First-principles data

DFT (r2SCAN) gives V$_{2}$CrCo in P4/mmm (remark: doubtful) a lattice parameter a of 2.908 Å, a lattice parameter c of 5.722 Å, a ρ$_{calc}$ of 7.304 g/cm^3, an average nearest-neighbor distance of 2.500 Å and a minimum atomic pair distance r$_{min}$ of 2.495 Å.
HSEsol predicts that a (101) slab of Na$_{4}$SnSe$_{4}$ in P$\bar{4}$2$_{1}$c (10.8 Å slab) (remark: doubtful: it includes the strain energy of another functional's geometry) has an E$_{surf}$ of 0.3 J/m^2.
r2SCAN+SOC predicts that a neutral Ba-on-Ca antisite in BaCaMgZn in F-43m (32-atom cell) has a DOS near E$_{F}$ (about ±0.4 eV) of 0.808 states/eV per atom.
AM05 predicts that a neutral Te interstitial in Sr4Te3 in R-3m (28-atom cell, Sr-rich) (remark: doubtful: it includes the strain energy of another functional's geometry) has an energy of formation of -0.2 eV.
hybrid DFT (HSE06) predicts that the (001) surface of SrH4N2 in I41/amd (10.9 Å film) has an E$_{surf}$ of 0.4 J/m^2.
DFT (r2SCAN) gives La3YO6 in Cm an electron effective mass m* of 1.28 mₑ.
MACE-MPA-0 (machine-learned potential) gives Zr$_{3}$Co$_{2}$PtAl$_{3}$ in P$\bar{6}$2m a bulk modulus B$_{0}$ of 143 GPa.
hybrid DFT (HSE06) gives a (10$\bar{1}$0) slab of Ca$_{3}$Mg$_{3}$In$_{2}$Ga in P$\bar{6}$2m (13.7 Å slab) a computed band gap of 0.0 eV.
DFT (PBEsol) gives ordered Mg₀.₄Cd₀.₆Se₀.₂S₀.₂Te₀.₆ in C222₁ a mean atomic volume of 31 Å^3/atom.
DFT (r2SCAN) gives WMoTe$_{4}$ in Cmm2 (remark: doubtful) a hole effective mass m$_{h}$* harmonically averaged over directions of 1.458 mₑ.
DFT (PBEsol) predicts that neutral H$_{i}$ in CsLaPbF$_{6}$ in P3 (27-atom supercell) has a cell spin magnetic moment of 1 μ_B and a largest local spin magnetic moment μ$_{spin}$ of 0.115 μ_B.
r2SCAN+SOC gives PtAu$_{2}$Cu$_{4}$ in I4/mmm a DOS near E$_{F}$ (about ±0.4 eV) of 0.325 states/eV per atom.
HSE12 gives Ge$_{Si}$ in TaNiSi in R$\bar{3}$m (1-in-8 replacement) a DOS near E$_{F}$ (about ±0.4 eV) of 0.333 states/eV per atom.
vdW-DF-C09 gives the (110) surface of LiTaIrAl in F-43m (6.5 Å film) a vacuum work function of 3.5 eV.
r2SCAN+rVV10 gives the (100) surface of Rb2CrCl4 in I4/mmm (9.9 Å film) a DOS near E$_{F}$ (about ±0.2 eV) of 0.133 states/eV per atom, a spin polarisation near the Fermi level of 100 % and a largest local spin magnetic moment μ$_{spin}$ of 3.877 μ_B.
PBEsol+D3(BJ) gives Rb2SnI6 in P21/c (remark: doubtful: it includes the strain energy of another functional's geometry) a formation enthalpy of -1.3 eV per atom.